Calculated properties

InSb (Pmmn, No. 59), +1% isotropic strain within the (100) plane / DFT (LDA) / mean density of states in a window of roughly ±0.2 eV centred on EF: 0.647 states/eV per atom / ⟨vF⟩: 7.954 10⁵ m/s